Simulation summary

formula	symmetry	case	method	remark	result
RaWF6	R-3m	-	PET-MAD-S 1.6 (machine-learned potential)	-	lowest optical phonon at the zone centre (negative if imaginary) -50.16 cm⁻¹
Mn2AlO6	P-31m	(10-10) surface, 4.1 Å film	PBEsol+DMFT	-	largest lasting moment of a d shell in the paramagnet 2.526 μB; largest instantaneous moment of a d shell 2.850 μB
hexagonal YSi2	-	Sc atom occupying an Y lattice site, 1 in 8	DFT (PBEsol)	-	density of states within about 0.4 eV of the Fermi level 0.521 states/eV per atom
ordered Rb1.5K0.5ZnGe	Pm	Cs atom occupying a Rb lattice site (site 3 of 3), 1 in 12	DFT (r2SCAN)	-	lattice constant a 6.560 Å; lattice constant b 6.322 Å; lattice constant c 6.901 Å; mean distance from the doped site to its 15 nearest neighbours 3.938 Å; change in volume per atom 0.716 %
Ba4IrO6	R-3c	Cs atom occupying a Ba lattice site (8-fold site), 1 in 16	DFT (PBEsol)	-	net spin moment of the cell 4.997 μB; largest spin moment on one atom 0.585 μB
ZrTiSnS6	-	sheet	DFT (r2SCAN)	-	electron affinity 5.96 eV
KCd2F5(100)	Immm	7.0 Å film	r2SCAN+D3(BJ)-ATM	-	electron affinity 3.34 eV
ScNb2B6	P-31m	neutral B vacancy, 54-atom cell	DFT (PBEsol)	-	density of states within about 0.4 eV of the Fermi level 0.190 states/eV per atom
Zr3N2	R-3c	(0001) surface, 10.4 Å film	DFT (PBEsol)	-	density of states within about 0.2 eV of the Fermi level 0.754 states/eV per atom
wurtz-stannite MgCu2SiSe4	-	Sb atom occupying a Si lattice site, 1 in 4	DFT (r2SCAN)	-	substitution energy 1.74 eV
Sr3Ru4Sn4	I-43m	Pb atom occupying a Sn lattice site, 12.5% Pb	DFT (r2SCAN)	-	lattice constant a 8.135 Å; mean distance from the doped site to its 4 nearest neighbours 2.747 Å; change in volume per atom 0.630 %
ordered Mg0.5Cd0.5S0.75Se0.25	R3m	-	DD-RSH-CAM	-	computed widest gap near the Fermi level 2.909 eV; computed gap between filled and empty levels 2.909 eV
In7GaP7As	Pm	-	DFT (PBEsol)	-	computed widest gap near the Fermi level 0.459 eV; computed gap between filled and empty levels 0.459 eV
CdHg6SeTe4S2	Cm	-	PET-OMat-S+D3(BJ) (machine-learned potential)	-	volume 31.4 Å³/atom
NaBa3RuO6	R-3c	Y atom occupying a Ba lattice site, 1 in 12	DFT (PBEsol)	not the ground state	substitution energy -1.33 eV
In4Ga2Se5S	P3m1	neutral In vacancy (site 2 of 4), 36-atom cell	rVV10	doubtful: the moment doesn't fit the electron count, so bands are partly filled on this k-mesh	net spin moment of the cell 0.556 μB; largest spin moment on one atom 0.121 μB